{"formula": "Ba₂Mg₂Sb₂O", "sg": "P6₃/mmc", "case": "neutral point defect V_Mg, 42-atom cell", "xc": "GGA-PBEsol", "remark": "doubtful: the moment doesn't fit the electron count, so bands are partly filled on this k-mesh", "M_tot per cell [μB]": 0.888, "highest spin magnetic moment among all atomic sites [μB]": 0.090}
{"formula": "CeSeH", "sg": "P63/mmc", "case": "As substituting for Se, 1 in 8", "xc": "HSE06", "M_tot per cell [μB]": 7, "highest spin magnetic moment among all atomic sites [μB]": 0.839}
{"formula": "Mo₂CrPtN", "sg": "P4/mmm", "case": "neutral point defect V_Cr, 30-atom cell", "xc": "HSE06", "remark": "doubtful", "M_tot per cell [μB]": 3.696, "highest spin magnetic moment among all atomic sites [μB]": 3.104}
{"formula": "MgCdZnS3", "sg": "Cm", "case": "neutral Mg vacancy, 36-atom cell", "xc": "GGA-PBEsol", "remark": "doubtful: the moment doesn't fit the electron count, so bands are partly filled on this k-mesh", "M_tot per cell [μB]": 1.553, "highest spin magnetic moment among all atomic sites [μB]": 0.219}
{"formula": "K₂LiGaAs₂", "sg": "Cmce", "case": "point defect Pb_Ga, 1 in 4", "xc": "r²SCAN", "remark": "doubtful: the moment doesn't fit the electron count, so bands are partly filled on this k-mesh", "M_tot per cell [μB]": 0.885, "highest spin magnetic moment among all atomic sites [μB]": 0.103}
{"formula": "Zn₇S₃Se₄", "sg": "R3m", "case": "point defect P_Se (site 2 of 4), 1 in 12", "xc": "GGA-PBEsol", "remark": "doubtful: the moment doesn't fit the electron count, so bands are partly filled on this k-mesh", "M_tot per cell [μB]": 0.554, "highest spin magnetic moment among all atomic sites [μB]": 0.094}
{"formula": "Cd₂Zn₃O₅", "sg": "Imm2", "case": "point defect Cu_Zn (site 1 of 2), 1 in 9", "xc": "N12", "M_tot per cell [μB]": 1.002, "highest spin magnetic moment among all atomic sites [μB]": 0.522}
{"formula": "RbFe2Te3", "sg": "Cmcm", "case": "neutral Rb vacancy, 24-atom cell", "xc": "HSE06", "M_tot per cell [μB]": 0.000, "highest spin magnetic moment among all atomic sites [μB]": 3.283}
{"formula": "Y₃CuSnS₇", "sg": "P6₃", "case": "point defect P_S (site 1 of 3), 1 in 14", "xc": "MS-PBEl", "remark": "doubtful: the moment doesn't fit the electron count, so bands are partly filled on this k-mesh", "M_tot per cell [μB]": 0.848, "highest spin magnetic moment among all atomic sites [μB]": 0.154}
{"formula": "CsRb2IrO4", "sg": "I-4m2", "case": "S substituting for O, 1 in 16", "xc": "GGA-PBEsol", "M_tot per cell [μB]": 8, "highest spin magnetic moment among all atomic sites [μB]": 0.741}
{"formula": "copper(I) dicyanamide", "sg": "Cmcm", "case": "point defect Ir_Cu, 25% Ir", "xc": "r2SCAN+D3(BJ)", "remark": "doubtful: the moment doesn't fit the electron count, so bands are partly filled on this k-mesh", "M_tot per cell [μB]": 1.333, "highest spin magnetic moment among all atomic sites [μB]": 0.609}
{"formula": "fergusonite yttrium orthoniobate", "sg": "C2/c", "case": "point defect Na_Nb, 1 in 4", "xc": "r²SCAN", "M_tot per cell [μB]": 4, "highest spin magnetic moment among all atomic sites [μB]": 0.818}
{"formula": "cubic rubidium nickel trifluoride", "sg": "Pm3̄m", "case": "point defect Li_Ni, 1 in 6", "xc": "r2SCAN+rVV10", "remark": "doubtful: the moment doesn't fit the electron count, so bands are partly filled on this k-mesh", "M_tot per cell [μB]": 2.825, "highest spin magnetic moment among all atomic sites [μB]": 2.041}
{"formula": "carbon", "sg": "P6/mmm", "case": "point defect B_C, 1 in 36", "xc": "HSE06", "remark": "doubtful", "M_tot per cell [μB]": 0.000, "highest spin magnetic moment among all atomic sites [μB]": 0.000}
{"formula": "CsCdBr3", "sg": "P63/mmc", "case": "neutral Cd vacancy, 30-atom cell", "xc": "r²SCAN", "M_tot per cell [μB]": 1.997, "highest spin magnetic moment among all atomic sites [μB]": 0.164}
{"formula": "Ti₂GeO₆", "sg": "C2/c", "case": "point defect Al_Ge, 1 in 4", "xc": "LDA", "M_tot per cell [μB]": 1, "highest spin magnetic moment among all atomic sites [μB]": 0.197}
{"formula": "Mg3Pb3P2TeO14", "sg": "P321", "case": "Si substituting for P, 1 in 4", "xc": "r2SCAN+rVV10", "M_tot per cell [μB]": 1, "highest spin magnetic moment among all atomic sites [μB]": 0.127}
{"formula": "Mn₅O₈", "sg": "R3̄m", "case": "neutral point defect V_Mn (site 1 of 3), 26-atom cell", "xc": "HSEsol", "M_tot per cell [μB]": 31, "highest spin magnetic moment among all atomic sites [μB]": 4.189}
{"formula": "K₂P₂O₅F₂", "sg": "C2/c", "case": "point defect Si_P, 1 in 8", "xc": "r2SCAN+rVV10", "M_tot per cell [μB]": 1, "highest spin magnetic moment among all atomic sites [μB]": 0.436}
{"formula": "Ti₃Si₅C₈", "sg": "Pm", "case": "point defect Al_Si (site 4 of 5), 1 in 10", "xc": "vdW-DF", "M_tot per cell [μB]": 0.991, "highest spin magnetic moment among all atomic sites [μB]": 0.202}
{"formula": "1T-zirconium(IV) telluride", "sg": "P3̄m1", "case": "point defect Cr_Zr, 1 in 9", "xc": "HSEsol", "M_tot per cell [μB]": 2.892, "highest spin magnetic moment among all atomic sites [μB]": 3.288}
{"formula": "Th3P4-type trizirconium tetranitride", "case": "point defect Mn_Zr, 1 in 12", "xc": "r²SCAN", "remark": "doubtful: the moment doesn't fit the electron count, so bands are partly filled on this k-mesh", "M_tot per cell [μB]": 3.879, "highest spin magnetic moment among all atomic sites [μB]": 3.500}
{"formula": "LaZrSbO₆", "sg": "P312", "case": "point defect N_O, 5.56% N", "xc": "BLYP", "M_tot per cell [μB]": 1, "highest spin magnetic moment among all atomic sites [μB]": 0.743}
{"formula": "galena (PbS)", "sg": "Fm-3m", "case": "Re substituting for Pb, 1 in 16", "xc": "GGA-PBEsol", "remark": "doubtful: the moment doesn't fit the electron count, so bands are partly filled on this k-mesh", "M_tot per cell [μB]": 2.654, "highest spin magnetic moment among all atomic sites [μB]": 1.689}